Computed values

According to LAK on r²SCAN geometries, an O atom (bonded to 1 Ga and 3 Zn; 2.65 Å from the defect) at an O vacancy holding one H (charge -1; as H on metal; the missing O was bonded to 2 Ga and 1 Zn; nearest metals Ga at 1.4 Å, Ga at 2.0 Å, Zn at 2.0 Å, Ga at 3.3 Å and Ga at 3.5 Å) in non-crystalline Ga-Zn oxide of metal composition Ga:Zn = 1:1 (remark: such values missed their lab check; a learned potential made the glass; metals trap two of the electrons; includes a lasting rearrangement of the glass) has a C_Q (e²qQ/h) of ¹⁷O of 2.01 MHz. According to rev-vdW-DF2, an ordered monolayer of the amine C8H19N (R-NH2 → RNH2*, R = octyl) on bare WC(0001), ending in W (coverage 4.55 molecules nm⁻², 1 per surface cell) (remark: this kind of calculation missed its lab check) has a film thickness from the topmost atom of the uncoated substrate to the topmost atom of the monolayer, ignoring hydrogen of 10.8 Å. According to r²SCAN molecular dynamics, the recoil ejection of HfBr2 from the surface of initially bare monoclinic HfO2(-111), then modified (O replaced by 2 Br: 5.3 per nm²) (kick along the outward normal to the group HfBr2 as a whole, which has 3 Hf-Br and 1 Hf-O bonds to the surface and whose Hf lies 2.07 Å below the highest atom, 1.31 nm² cell at 0 K, one trajectory after a recoil of 12.2 eV, the departing fragment being the kicked atoms with any ligands that hung on them, less any that have broken away) (remark: may be off, as the trajectory didn't conserve energy well) has a peak retarding force on the leaving fragment of 6.87 eV/Å and a height gained by the departing fragment at the maximum pull-back force of 1.05 Å. At the DFT-r2SCAN level, an H atom (neighbours Zn at 1.64 Å (which has 3 O), Zn at 1.65 Å (3 O); nearest O at 2.67 and 2.73 Å) at an O vacancy holding one H (charge -1; as H on metal; the missing O was bonded to 1 In and 3 Zn; nearest metals Zn at 1.9 Å, Zn at 2.0 Å, Zn at 2.1 Å, In at 2.2 Å and Zn at 3.1 Å) in amorphous In-Zn oxide (In:Zn = 1:3) (remark: such values missed their lab check, which had only other elements; a learned potential made the glass; it may ionize in a larger cell; metals trap two of the electrons, and in HSE06 such forms are almost never as stable as charge +1) shows a ²H QCC (C_Q) of 0.082 MHz and an asymmetry ηQ of the quadrupole coupling tensor of 0.26. At the rev-vdW-DF2 level, Al(CH₃CH(CH₂)CH₃)2(EtCp)* → Al(CH₃CH(CH₂)CH₃)2* + EtCp* on Al/Ru-terminated RuAl(110) shows a length of the breaking Al-C bond in the transition state of 2.75 Å, an absolute value of the transition-state imaginary frequency, frozen slab of 105 cm-1, a net Bader charge of the adsorbate at the transition state of -0.16 e and a ZPE difference between transition state and initial state of 0.02 eV. At the r²SCAN+rVV10 level, a C atom (bonded to 3 H and Ga) of intact adsorbed GaMe3 on bare W(110) (coverage 0.88 per nm²) (remark: at best metastable, as a reacted form is lower) shows a bond length d(C-H) of 1.09 Å, a bond length d(C-Ga) of 1.98 Å and a height along the surface normal, measured from the adsorbate-free slab's topmost heavy atom of 3.6 Å. At the HSE06 ΔSCF on r²SCAN+rVV10 geometries level, a C atom (in C2H7Si; bonded to 3 H and Si; one of 2 alike) of reacted SiHMe3 (split into C2H7Si (on N and Si) and CH3 (on Si)) on bare (0001) β-Si₃N₄ (coverage 0.67 × 10¹⁴ cm⁻²) (remark: not checked against measurements; the surface is metastable, as it has a lower form; other products may be lower) shows a core-level C 1s binding-energy shift (relative to C bonded to 3 H and Si in gaseous SiHMe3) of 0.00 eV. According to DFT-r2SCAN, B diffusion along the (101̄2)[12̄10] symmetric tilt grain boundary in hcp Ru (remark: this method missed its lab check) has a segregation energy referenced to the solute's lowest-energy site in bulk Ru (negative values favor segregation) of -0.96 eV. According to LAK on r²SCAN geometries, a Zn atom (bonded to 4 O; 3.78 Å from the defect) at an O vacancy holding one H (charge -1; as H on metal; the missing O was bonded to 2 Ga and 1 Zn; nearest metals Zn at 1.8 Å, Ga at 1.9 Å, Ga at 2.1 Å, Zn at 2.7 Å and Ga at 3.4 Å) in non-crystalline Ga-Zn oxide of metal composition Ga:Zn = 1:2 (remark: such values missed their lab check; a learned potential made the glass; metals trap two of the electrons, and in HSE06 such forms are almost never as stable as charge +1) has a ⁶⁷Zn quadrupolar coupling constant C_Q of 38.2 MHz. At the transition-state theory with Eckart tunneling on r²SCAN-D4//ωB97X-D3(BJ) level, the protolytic elimination of CH₄ from Al(CH₃)I₂ + HI to form AlI₃ in the gas phase (remark: the same calculation in ωB97M-V missed its lab check on rates) shows a log10 k at 100 °C (high-pressure limit, k in cm³ molecule⁻¹ s⁻¹) of -15.2, a log10 k at 200 °C (high-pressure limit, k in cm³ molecule⁻¹ s⁻¹) of -14.9, a log10 k at 300 °C (high-pressure limit, k in cm³ molecule⁻¹ s⁻¹) of -14.8 and a log10 k at 400 °C (high-pressure limit, k in cm³ molecule⁻¹ s⁻¹) of -14.6. At the level of a mean-field microkinetic model on rev-vdW-DF2 (worse than guessing on published processes), thermal ALD of TiSi on Si-terminated TiSi(210) (axes b < c < a) from TiCpCl3, then Si3H8 (doses: 10 Pa for 2 s then 100 Pa for 10 s, with 5 s purges) (remark: this model missed its lab check; the model has no sink for the precursor's carbon, so any that stays limits growth; some by-products' volatility is assumed; no growth of TiSi, with solid SiC favoured; that may be false, as this functional puts deposition too far uphill) shows a net growth per cycle (GPC) of Si at 100 °C of 0.00 atoms/nm², a net growth per cycle (GPC) of Ti at 100 °C of 0.00 atoms/nm², a net growth per cycle (GPC) of Si at 200 °C of 0.00 atoms/nm² and a net growth per cycle (GPC) of Ti at 200 °C of 0.00 atoms/nm². According to DFT-HSE06, an iron substitutional on silicon (Fe_Si) in zinc-blende Si₀.₅Ge₀.₅ (space group F4̄3m, No. 216) (an ordered alloy, charge -2, spin 2, about Td symmetry, nucleus: Fe with 4 Ge at 2.43 Å, part of the defect and with the most spin) has a local spin population from Voronoi analysis of 3.888 electrons, a net s-electron spin within the atom's projector augmented-wave sphere of 0.030 electrons, a spin-up minus spin-down p occupation in the atom's PAW sphere of 0.122 electrons and an atomic d spin population ρd (PAW sphere) of 3.433 electrons. According to r²SCAN molecular dynamics, the recoil ejection of TiO from the surface of initially bare TiN(100), then modified (N replaced by O: 8.4 per nm²) (kick along the outward normal to the group TiO as a whole with ligands that it shared with its neighbours, which has 2 Ti-N, 2 Ti-O and 4 O-Ti bonds to the surface and whose Ti lies 0.36 Å below the highest atom, 0.71 nm² cell at 0 K, one trajectory after a recoil of 10.32 eV) has a potential energy gain after 110.12 fs of 7.93 eV, a potential energy gain after 149.42 fs of 8.22 eV and a potential energy gain after 197.08 fs of 7.87 eV. At the DFT-r2SCAN level, cubic ZnTe (space group F4̄3m, No. 216) (stretched along [100], otherwise unconstrained) (remark: past the first instability in r2SCAN) shows a relative change in volume ΔV/V0 under 30% tensile strain of 14.4 %, a relative change in volume ΔV/V0 under 32.5% tensile strain of 16.1 %, a relative change in volume ΔV/V0 under 35% tensile strain of 17.8 %, a relative change in volume ΔV/V0 under 37.5% tensile strain of 19.5 %, a relative change in volume ΔV/V0 under 40% tensile strain of 21.0 % and a relative change in volume ΔV/V0 under 42.5% tensile strain of 21.6 %. According to rev-vdW-DF2//r²SCAN+rVV10, EtSH adsorbed on bare anatase TiO2(001) (coverage 0.78 per nm², intact) (remark: not checked against measurements; the real surface's reconstruction is left out; the surface is metastable, as it has a lower form; at best metastable, as a reacted form is lower in r2SCAN+rVV10; a bond of the surface opens) has an adsorption energy, negative when adsorption is favourable of -0.98 eV. According to r²SCAN+rVV10, the reaction Si-O + NH3 → Si-NH2 + H-O of one molecule with one Si-O bond in densified form of amorphous SiO₂ (initial structure without the molecule, one site selected for a low TS, d(Si–O) = 1.64 Å, ∠Si–O–Si = 122°, neighbors: 4 O (attacked Si), 2 Si (leaving O)) (remark: the glass is a bond-switching model) has a Bader charge on the attacked Si atom of 3.27 e and a q_Bader(leaving O) of -1.62 e. According to PBE0-D3(BJ)//ωB97X-D3(BJ), the reactant complex of the gas-phase protolysis MnCp2 + CH3CH2OH → Mn(CH3CH2O)Cp + CpH (sextet) (remark: not checked against measurements; a ground state's spin is unsure) has an enthalpy relative to the separated reactants at 298 K of -31.7 kJ mol⁻¹. According to DFT-HSE06, K on Ga's site in wurtzite GaN (space group P63mc) (charge -1, spin 1/2, about Cs symmetry, nucleus: Ga with 4 N at 1.94 to 1.95 Å, 3.27 Å from the atom with the most spin) (remark: the isotropic part lacks core polarization) has a ⁶⁹Ga principal hyperfine coupling constant (smallest in magnitude) of -4.34 MHz, an intermediate-magnitude principal value of the ⁶⁹Ga hyperfine tensor of -5.68 MHz and a principal value of A(⁶⁹Ga) with the greatest magnitude of -6.27 MHz. At the DD-PBE0 level, V_O defect in amorphous SnO₂ (EF at the CBM, referenced to ½O₂) (remark: a learned potential made the glass; not checked against measurements; some of its traps are shallow in r2SCAN, and may ionise in a larger cell; at some sites another trap is over 1 eV lower) shows a σ(E_f) over sites, q = 0 of 0.99 eV. At the DFT-r2SCAN level, an O atom (bonded to 2 In and 1 Ga; 2.79 Å from the defect) at interstitial H (charge -1; as a hydroxyl; nearest metals Ga at 2.3 Å, In at 2.6 Å, In at 2.8 Å, In at 2.8 Å and Ga at 3.0 Å) in a-In–Ga–Zn–O with cation ratio In:Ga:Zn = 3:1:2 (remark: not checked against measurements; a learned potential made the glass; it may ionize in a larger cell; metals trap two of the electrons, and in HSE06 such forms are almost never as stable as charge +1; without the cell's charged background, about 0.2 eV higher per unit of positive charge; with the core hole its sign may differ) shows a ΔEB(O 1s, initial state) with respect to the pristine-film O average of -0.35 eV and a change in the atom's initial-state O 1s binding energy on introducing the defect of -0.31 eV. According to DD-r²SCAN, B on C's site next to a vacancy of C in C (space group Fd-3m) (net spin 1 μB at charge 0 and 2 μB at charge -1) has a mass-weighted displacement ΔQ between charge states 0 and -1 of 0.56 amu^½ Å and a largest single-atom relaxation between charge states 0 and -1 of 0.13 Å. According to r²SCAN+rVV10//rev-vdW-DF2, the reaction Ni(CH2CHCH)(Cp)* → Ni(Cp)* + CH2CHCH* on Al-terminated NiAl(100) (remark: this method puts whole depositions too far uphill) has a ΔrE for separately adsorbed species of -0.88 eV. According to r²SCAN with a full core hole, an O atom (neighbours Zn at 1.96 Å (which has 4 O), Zn at 1.97 Å (4 O), Zn at 2.09 Å (5 O), In at 2.10 Å (5 O)) in non-crystalline In-Zn oxide of metal composition In:Zn = 1:5 (pristine structure from quench run 4, 1 eV line broadening, absolute energy scale set by the measured peak of ZnO) (remark: such values missed their lab check; a learned potential made the glass) has an oxygen K-edge photoabsorption onset (defined by σ reaching 0.25 Mb) of 531.72 eV, a center of gravity of the O K-edge absorption from 528 to 548 eV of 538.88 eV, an O K-edge XAS peak position (1st of 4 peaks) of 534.4 eV, an energy position of oxygen K-edge XANES peak 2 of 4 of 538.0 eV, an E_peak (O K-edge absorption, peak 3 of 4) of 542.0 eV and a X-ray absorption peak energy Ep (O K edge, 4th of 4 peaks) of 546.1 eV. According to HSE06 on r²SCAN geometries, an O atom (of a hydroxyl; neighbours Ga at 1.88 Å (which has 5 O), Zn at 2.01 Å (5 O); H at 0.972 Å; 0.97 Å from the defect) at interstitial H (charge -1; as a hydroxyl; nearest metals Ga at 2.4 Å, Zn at 2.5 Å, Zn at 2.7 Å, Ga at 3.2 Å and Ga at 3.2 Å) in non-crystalline Ga-Zn oxide of metal composition Ga:Zn = 2:1 (remark: such values missed their lab check; a learned potential made the glass; metals trap two of the electrons; the sign means little, as η is near 1) has a C_Q (e²qQ/h) of ¹⁷O of -6.15 MHz and an asymmetry ηQ of the quadrupole coupling tensor of 0.93. According to r²SCAN+rVV10 on r²SCAN geometries, cleavage through a sheet of Al on Ta sites in the (10-10) plane of TaN (space group P-6m2) (WC-type structure, 2.95 Al per nm² or 1 per 4 primitive cells of the plane, neutral cell, cut between atomic planes 1.70 Å apart, with N outermost on one side and Ta on the other) (remark: not checked against measurements; r2SCAN probably overstates the clean faces' magnetism; the clean faces are a reconstruction, which may need heat to form) has a change in relaxed cleavage energy per aluminum atom (energy of segregation from the crystal to the cleaved surface, negative means embrittlement) of -1.52 eV, a relative change in relaxed W_sep vs. the pure crystal of -14.6 % and a Griffith work of fracture after relaxation (both fracture surfaces together) of 4.22 J/m2. At the DFT-r2SCAN level, an In atom (neighbours O at 2.08, 2.11, 2.16, 2.40 and 2.60 Å; H at 1.80 Å; nearest metal Zn at 3.05 Å; 1.8 Å from the defect) at interstitial H (charge -1; as H on metal; nearest metals In at 1.8 Å, Zn at 1.9 Å, Ga at 2.3 Å, In at 2.6 Å and In at 3.5 Å) in a-In–Ga–Zn–O with cation ratio In:Ga:Zn = 2:3:1 (remark: such values missed their lab check, which had only other elements; a learned potential made the glass; usually not the lowest form at this charge; includes a lasting rearrangement of the glass) shows a C_Q (e²qQ/h) of ¹¹⁵In of -304 MHz and an asymmetry ηQ of the quadrupole coupling tensor of 0.77. At the level of a mean-field microkinetic model on optB88-vdW//rev-vdW-DF2 (worse than guessing on published processes), thermal ALD of NiSi2 on Si-terminated NiSi2(111) from Ni(EtCp)2, then SiH2Cl2 (doses: 10 Pa for 2 s then 100 Pa for 10 s, with 5 s purges) (remark: this model missed its lab check; growth from the precursor alone may be false; the model has no sink for the precursor's carbon, so any that stays limits growth; saturation is unsure, as dense layers rebuild the surface; unlimited, CVD-like growth from an endless supply of gas, off the film's composition) shows a net growth per cycle (GPC) of Ni at 200 °C of 7.1 atoms/nm², a net growth per cycle (GPC) of Si at 200 °C of 0.0096 atoms/nm², a net growth per cycle (GPC) of Ni at 400 °C of 2000 atoms/nm² and a net growth per cycle (GPC) of Si at 400 °C of 4.1 atoms/nm². At the HSE06 band edges on the r²SCAN+rVV10 line-up level, a polar Pca2_1 Hf₀.₅Zr₀.₅O₂(001) slab between the (110) faces of two molybdenum electrodes shorted together (8 cation monolayers, chemically ordered alloy, epitaxially strained bcc Mo, ideal abrupt monodomain, nonpolar reference cubic fluorite, Ti substituted for the electrode metal in the plane next to the film at the top interface, P pointing toward the bottom, away from the top interface) (remark: this method missed its lab check) shows an electron Schottky barrier height with polarization pointing away from the interface of 1.48 eV, an n-type Schottky barrier with polarisation pointing towards the interface of 2.05 eV, a hole barrier height for polarization directed away from the interface of 4.29 eV and a hole Schottky barrier height with polarization pointing toward the interface of 3.73 eV. At the DFT-PBEsol level, the band of the O-H stretch of OH bonded to two Zr (one mode per cell) at the reacting site before the step O-H* + SiMe3(NMe2) → O-SiMe3* + HNMe2 on hydroxylated m-ZrO₂(001) (7.5 μ-OH per nm²) (cell area 1.1 nm²) (remark: such values missed their lab check in r2SCAN+rVV10) shows a harmonic wavenumber of 3699 cm-1. According to RPBE//rev-vdW-DF2, the reaction Al(Me-amd)(CH3)* → Al(Me-amd)* + CH3* on Al/Cu-terminated η2-CuAl(001) (axes b < c < a) (Me-amd: N,N'-dimethylacetamidinate) has a transition-state energy relative to the adsorbed reactant of 1.03 eV. At the DFT-HSE06 level, a lanthanum substitutional on calcium next to a lanthanum substitutional on calcium (La_Ca–La_Ca) in cubic CaF₂ (lowest-energy structure taken separately for each charge) (remark: the pair may not be bound; not checked against measurements) shows a hydrostatic strain-induced shift in formation energy for charge state q = +2 at ΔV/V = -1.5%, with EF at the valence band maximum of 184 meV, a hydrostatic strain-induced shift in formation energy for charge state q = +2 at ΔV/V = +1.5%, with EF at the valence band maximum of -175 meV, a ΔEf at -2% biaxial strain in the (001) plane, lowest-energy defect orientation, q = +2, EF = E_VBM of 495 meV, a ΔEf at +2% biaxial strain in the (001) plane, lowest-energy defect orientation, q = +2, EF = E_VBM of -117 meV, a change in defect formation energy at -1% strain under uniaxial stress along [110] for charge state +2, most favorable orientation, Fermi level at the VBM of 62 meV and a change in defect formation energy at +1% strain under uniaxial stress along [110] for charge state +2, most favorable orientation, Fermi level at the VBM of -17 meV. At the HSE06 ΔSCF on r²SCAN+rVV10 geometries level, a C atom (in C5H2F6O2; bonded to H and 2 C) of reacted hexafluoroacetylacetone (enol) (inserted into a surface Si-Si bond) on Si(100)-2×1 surface saturated with H–Si–Si–NH₂ dimers, all oriented the same way within a row (coverage 0.85 × 10¹⁴ cm⁻²) (remark: its lab check passed, but had no case like this; other products may be lower) shows a C 1s binding energy (referenced to the vacuum level of the adsorbate-free surface, calibrated to one measured line) of 289.20 eV.